formula & symmetry & theory & result \\
\hline
LaCoN3 & P-1 & DFT-r2SCAN & Co quadrupolar coupling constant C$_{Q}$ (absolute value) 38.0 MHz; highest zero-field quadrupole resonance frequency of the Co nuclei 7.75 MHz \\
C5H5NS & P21/c & r²SCAN+rVV10 & S quadrupolar coupling constant C$_{Q}$ (absolute value) 31.3 MHz; highest zero-field quadrupole resonance frequency of the S nuclei 17.0 MHz \\
orthorhombic LiBaPuTe$_{3}$ & Cmcm, #63 & r²SCAN+rVV10 & Ba quadrupolar coupling constant C$_{Q}$ (absolute value) 18.1 MHz; highest zero-field quadrupole resonance frequency of the Ba nuclei 9.17 MHz \\
Zr3Ir2PdZn3 & P-62m & DFT-r2SCAN & Pd quadrupolar coupling constant C$_{Q}$ (absolute value) 42.7 MHz; highest zero-field quadrupole resonance frequency of the Pd nuclei 12.8 MHz; zinc electric field gradient (V$_{zz}$) 2.08 ×10²¹ V/m²; EFG asymmetry parameter η at the Zn site 0.60; Zn quadrupolar coupling constant C$_{Q}$ (absolute value) 6.13 MHz; highest zero-field quadrupole resonance frequency of the Zn nuclei 1.73 MHz \\
hexagonal RbSnIO$_{6}$ & P6$_{3}$22, #182 & DFT-r2SCAN & O quadrupolar coupling constant C$_{Q}$ (absolute value) 8.62 MHz; highest zero-field quadrupole resonance frequency of the O nuclei 2.47 MHz \\
orthorhombic Cu$_{2}$ZnGa & Pmmn, #59 & DFT-r2SCAN & Zn quadrupolar coupling constant C$_{Q}$ (absolute value) 0.915 MHz; highest zero-field quadrupole resonance frequency of the Zn nuclei 0.244 MHz; gallium electric field gradient (V$_{zz}$) -0.94 ×10²¹ V/m²; EFG asymmetry parameter η at the Ga site 0.45; Ga quadrupolar coupling constant C$_{Q}$ (absolute value) 3.88 MHz; highest zero-field quadrupole resonance frequency of the Ga nuclei 2.01 MHz \\
hexagonal ZnHf$_{3}$N$_{2}$ & P6$_{3}$/mmc, #194 & DFT-r2SCAN & N quadrupolar coupling constant C$_{Q}$ (absolute value) 0.121 MHz; highest zero-field quadrupole resonance frequency of the N nuclei 0.090 MHz \\
RbLu(NH2)4 & C2/c & DFT-r2SCAN & Lu quadrupolar coupling constant C$_{Q}$ (absolute value) 434 MHz; highest zero-field quadrupole resonance frequency of the Lu nuclei 85.3 MHz \\
orthorhombic PtCuAuZn & Pmmm, #47 & DFT-r2SCAN & Zn quadrupolar coupling constant C$_{Q}$ (absolute value) 9.01 MHz; highest zero-field quadrupole resonance frequency of the Zn nuclei 2.70 MHz \\
CsNa2TeCl & Cmcm & r²SCAN+rVV10 & Na quadrupolar coupling constant C$_{Q}$ (absolute value) 0.302 MHz; highest zero-field quadrupole resonance frequency of the Na nuclei 0.158 MHz; tellurium electric field gradient (V$_{zz}$) -5.60 ×10²¹ V/m²; EFG asymmetry parameter η at the Te site 0.87; chlorine electric field gradient (V$_{zz}$) 2.04 ×10²¹ V/m²; EFG asymmetry parameter η at the Cl site 0.44 \\
SrLaMn2O6 & I-42m, tetragonal & r²SCAN+U & La quadrupolar coupling constant C$_{Q}$ (absolute value) 37.3 MHz; highest zero-field quadrupole resonance frequency of the La nuclei 7.99 MHz; manganese electric field gradient (V$_{zz}$) -0.21 ×10²¹ V/m²; EFG asymmetry parameter η at the Mn site 0.00; Mn quadrupolar coupling constant C$_{Q}$ (absolute value) 1.71 MHz; highest zero-field quadrupole resonance frequency of the Mn nuclei 0.512 MHz \\
orthorhombic CaCuO(AsO$_{4}$) & P2$_{1}$2$_{1}$2$_{1}$, #19 & DFT-r2SCAN & Cu quadrupolar coupling constant C$_{Q}$ (absolute value) 100 MHz; highest zero-field quadrupole resonance frequency of the Cu nuclei 50.7 MHz; arsenic electric field gradient (V$_{zz}$) 14.0 ×10²¹ V/m²; EFG asymmetry parameter η at the As site 0.23; As quadrupolar coupling constant C$_{Q}$ (absolute value) 105 MHz; highest zero-field quadrupole resonance frequency of the As nuclei 53.0 MHz \\
tetragonal LaRuPF & P4/nmm, #129 & DFT-r2SCAN & Ru quadrupolar coupling constant C$_{Q}$ (absolute value) 30.0 MHz; highest zero-field quadrupole resonance frequency of the Ru nuclei 8.99 MHz; phosphorus electric field gradient (V$_{zz}$) -1.95 ×10²¹ V/m²; EFG asymmetry parameter η at the P site 0.00; fluorine electric field gradient (V$_{zz}$) 1.37 ×10²¹ V/m²; EFG asymmetry parameter η at the F site 0.00 \\
monoclinic Hf$_{2}$Cr$_{2}$Si$_{2}$C & C2/m, #12 & DFT-r2SCAN & Cr quadrupolar coupling constant C$_{Q}$ (absolute value) 14.4 MHz; highest zero-field quadrupole resonance frequency of the Cr nuclei 8.09 MHz; silicon electric field gradient (V$_{zz}$) 2.81 ×10²¹ V/m²; EFG asymmetry parameter η at the Si site 0.33; carbon electric field gradient (V$_{zz}$) -2.61 ×10²¹ V/m²; EFG asymmetry parameter η at the C site 0.35 \\
monoclinic C$_{6}$H$_{5}$N$_{3}$OS & P2$_{1}$, #4 & r²SCAN+rVV10 & S quadrupolar coupling constant C$_{Q}$ (absolute value) 35.4 MHz; highest zero-field quadrupole resonance frequency of the S nuclei 19.0 MHz \\
Ba2PuO2(AsO4)2 & C2/m & r²SCAN+U & As quadrupolar coupling constant C$_{Q}$ (absolute value) 48.7 MHz; highest zero-field quadrupole resonance frequency of the As nuclei 27.8 MHz \\
monoclinic NiPdAlF$_{6}$ & C2/c, #15 & r²SCAN+U & Al quadrupolar coupling constant C$_{Q}$ (absolute value) 4.16 MHz; highest zero-field quadrupole resonance frequency of the Al nuclei 1.23 MHz \\
tetragonal TaNbRhAu & P4mm, #99 & DFT-r2SCAN & Nb quadrupolar coupling constant C$_{Q}$ (absolute value) 11.8 MHz; highest zero-field quadrupole resonance frequency of the Nb nuclei 1.97 MHz; rhodium electric field gradient (V$_{zz}$) -11.6 ×10²¹ V/m²; EFG asymmetry parameter η at the Rh site 0.00 \\
CaSc2In9 & P4/mmm & DFT-r2SCAN & Sc quadrupolar coupling constant C$_{Q}$ (absolute value) 2.58 MHz; highest zero-field quadrupole resonance frequency of the Sc nuclei 0.553 MHz \\
monoclinic LaMnF$_{5}$ & C2/c, #15 & r²SCAN+U & Mn quadrupolar coupling constant C$_{Q}$ (absolute value) 33.4 MHz; highest zero-field quadrupole resonance frequency of the Mn nuclei 9.10 MHz \\
trigonal (NH$_{4}$)$_{2}$ReF$_{6}$ & P-3m1, #164 & r²SCAN+rVV10 & Re quadrupolar coupling constant C$_{Q}$ (absolute value) 192 MHz; highest zero-field quadrupole resonance frequency of the Re nuclei 57.7 MHz; fluorine electric field gradient (V$_{zz}$) 10.5 ×10²¹ V/m²; EFG asymmetry parameter η at the F site 0.02 \\
ErPd2Ge & Pnma & DFT-r2SCAN & Ge quadrupolar coupling constant C$_{Q}$ (absolute value) 25.2 MHz; highest zero-field quadrupole resonance frequency of the Ge nuclei 4.08 MHz \\
hexagonal ScZr$_{2}$Al$_{6}$ & P6/mmm, #191 & DFT-r2SCAN & Zr quadrupolar coupling constant C$_{Q}$ (absolute value) 38.6 MHz; highest zero-field quadrupole resonance frequency of the Zr nuclei 11.6 MHz; aluminum electric field gradient (V$_{zz}$) 1.87 ×10²¹ V/m²; EFG asymmetry parameter η at the Al site 0.06; Al quadrupolar coupling constant C$_{Q}$ (absolute value) 6.64 MHz; highest zero-field quadrupole resonance frequency of the Al nuclei 1.99 MHz \\
HoMnGe & Pnma & DFT-r2SCAN & Ge quadrupolar coupling constant C$_{Q}$ (absolute value) 24.1 MHz; highest zero-field quadrupole resonance frequency of the Ge nuclei 4.00 MHz \\
rhombohedral Na$_{2}$ZnGeBr$_{6}$ & R3, #146 & r²SCAN+rVV10 & Ge quadrupolar coupling constant C$_{Q}$ (absolute value) 15.8 MHz; highest zero-field quadrupole resonance frequency of the Ge nuclei 2.64 MHz \\
monoclinic Cs$_{2}$RbGdF$_{6}$ & P2$_{1}$/c, #14 & DFT-r2SCAN & Rb quadrupolar coupling constant C$_{Q}$ (absolute value) 3.24 MHz; highest zero-field quadrupole resonance frequency of the Rb nuclei 1.76 MHz; gadolinium electric field gradient (V$_{zz}$) 1.92 ×10²¹ V/m²; EFG asymmetry parameter η at the Gd site 0.32; Gd quadrupolar coupling constant C$_{Q}$ (absolute value) 59.0 MHz; highest zero-field quadrupole resonance frequency of the Gd nuclei 30.0 MHz \\
orthorhombic Sc$_{2}$ZrNiCu$_{2}$In$_{3}$ & Amm2, #38 & DFT-r2SCAN & Zr quadrupolar coupling constant C$_{Q}$ (absolute value) 9.06 MHz; highest zero-field quadrupole resonance frequency of the Zr nuclei 2.63 MHz; nickel electric field gradient (V$_{zz}$) 2.69 ×10²¹ V/m²; EFG asymmetry parameter η at the Ni site 0.23; Ni quadrupolar coupling constant C$_{Q}$ (absolute value) 10.6 MHz; highest zero-field quadrupole resonance frequency of the Ni nuclei 5.32 MHz \\
Rb2NaSbCl6 & P2_1/c & r²SCAN+rVV10 & Na quadrupolar coupling constant C$_{Q}$ (absolute value) 0.245 MHz; highest zero-field quadrupole resonance frequency of the Na nuclei 0.129 MHz; antimony electric field gradient (V$_{zz}$) -0.52 ×10²¹ V/m²; EFG asymmetry parameter η at the Sb site 0.71; Sb quadrupolar coupling constant C$_{Q}$ (absolute value) 6.76 MHz; highest zero-field quadrupole resonance frequency of the Sb nuclei 1.88 MHz \\
hexagonal Zr$_{3}$NiRhPtAl$_{3}$ & P-6, #174 & DFT-r2SCAN & Al quadrupolar coupling constant C$_{Q}$ (absolute value) 3.23 MHz; highest zero-field quadrupole resonance frequency of the Al nuclei 0.880 MHz \\
NaCo2AlF8 & P2/m & r²SCAN+U & Co quadrupolar coupling constant C$_{Q}$ (absolute value) 84.9 MHz; highest zero-field quadrupole resonance frequency of the Co nuclei 16.6 MHz; aluminum electric field gradient (V$_{zz}$) 1.45 ×10²¹ V/m²; EFG asymmetry parameter η at the Al site 0.01; Al quadrupolar coupling constant C$_{Q}$ (absolute value) 5.15 MHz; highest zero-field quadrupole resonance frequency of the Al nuclei 1.55 MHz \\
orthorhombic Ba$_{2}$TaO$_{3}$N & Immm, #71 & DFT-r2SCAN & Ta quadrupolar coupling constant C$_{Q}$ (absolute value) 2232 MHz; highest zero-field quadrupole resonance frequency of the Ta nuclei 445 MHz; nitrogen electric field gradient (V$_{zz}$) -2.60 ×10²¹ V/m²; EFG asymmetry parameter η at the N site 0.38; N quadrupolar coupling constant C$_{Q}$ (absolute value) 1.29 MHz; highest zero-field quadrupole resonance frequency of the N nuclei 1.09 MHz \\
tetragonal ordered Sr$_{1.5}$Ca$_{0.5}$Mg & P4/mmm, #123 & DFT-r2SCAN & Mg quadrupolar coupling constant C$_{Q}$ (absolute value) 0.201 MHz; highest zero-field quadrupole resonance frequency of the Mg nuclei 0.060 MHz \\